SSe7Sn4 in R3m was studied in HSE, where its conduction-band effective mass equals 0.34 m_0.

AgCu2Gd3O6 in C2/m was studied in PBEsol+SOC (remark: doubtful), where its conduction-band effective mass equals 2.98 m_0.

BrH3Sr2 in P-3m1 was studied in r²SCAN+D3(BJ), where its conduction-band effective mass equals 0.50 m_0.

Within GGA-PBEsol, Ba2CdIn2O6 in C2/m is found to have a conduction-band effective mass of 0.35 m_0.

BrCs2N3 in P4/mbm was studied in r²SCAN, where its conduction-band effective mass equals 0.71 m_0.

Within LDA, FrO4Rb2Ta in I-42m is found to have a conduction-band effective mass of 0.43 m_0.

AgSc2AsSe2 in I-4m2 was studied in r²SCAN+SOC, where its conduction-band effective mass equals 1.16 m_0.

Within TASK, Al2As3Ga2Sb in R3m is found to have a conduction-band effective mass of 0.12 m_0.

Within HSE, Cd2O3Zn in Cmc2_1 is found to have a conduction-band effective mass of 0.19 m_0.

Within GGA-PBEsol, Hf2N2Se in Immm (remark: doubtful) is found to have a conduction-band effective mass of 0.40 m_0.

Within r²SCAN, Ag2CdS4Si in Pmn2_1 is found to have a conduction-band effective mass of 0.22 m_0.

B2NP in I-42d was studied in AM05, where its conduction-band effective mass equals 0.33 m_0.

Within r²SCAN, Ni2O4Sn in Fd-3m (remark: not the ground state) is found to have a conduction-band effective mass of 0.33 m_0.

Rb2CdF2I2 in I4/mmm was studied in HSE, where its conduction-band effective mass equals 0.41 m_0.

CdHg2MgSe4 in I-42m was studied in r²SCAN, where its conduction-band effective mass equals 0.07 m_0.

AlCdPSe in R3m was studied in r²SCAN, where its conduction-band effective mass equals 0.15 m_0.